{"formula": "diamond cubic Si", "sg": "Fd-3m", "case": "Au on Si's site next to interstitial H, charge +1, spin 1/2, about C1 symmetry, nucleus: Si with 4 Si at 2.36 to 2.37 Å, 3.8 Å from the atom with the most spin", "xc": "DD-PBE0 on HSE06 geometries", "Voronoi spin population of the atom [electrons]": 0.026}
{"formula": "hexagonal YNi4B (yttrium nickel boride)", "sg": "P6/mmm", "xc": "r²SCAN", "remark": "not checked against measurements", "ħ²ω_p² (Drude, E ∥ a) [eV²]": 8.00, "squared Drude plasma frequency (ħω_p)² along c [eV²]": 23.8}
{"formula": "Si3N4", "case": "N primary knock-on atom (PKA), β-Si3N4 structure, on a threefold axis, bonded to 3 Si, 182-atom cell at 0 K, kicked along [-0.73 0.22 0.51 1], 40° from pointing at a bonded neighbour, on a line that passes 0.4 Å from the Si atom 4.3 Å ahead", "xc": "r²SCAN molecular dynamics", "maximum displacement of the primary knock-on atom after a recoil of 11.9 eV [Å]": 1.31, "maximum displacement of the primary knock-on atom after a recoil of 14.3 eV [Å]": 1.63, "maximum displacement of the primary knock-on atom after a recoil of 15.7 eV [Å]": 2.18, "maximum displacement of the primary knock-on atom after a recoil of 17.2 eV [Å]": 2.38, "maximum displacement of the primary knock-on atom after a recoil of 20.6 eV [Å]": 2.55, "maximum displacement of the primary knock-on atom after a recoil of 24.8 eV [Å]": 2.66}
{"formula": "isolated S⁰–Ni⁰ atom pair", "case": "unrestricted formalism, lowest electronic state obtained", "xc": "scalar-relativistic r²SCAN", "S² expectation value at an internuclear distance of 0.2 Å": 0.60, "S² expectation value at an internuclear distance of 0.25 Å": 0.00, "S² expectation value at an internuclear distance of 0.3 Å": 6.01, "S² expectation value at an internuclear distance of 0.35 Å": 0.00, "S² expectation value at an internuclear distance of 0.4 Å": 0.00, "S² expectation value at an internuclear distance of 0.45 Å": 0.00}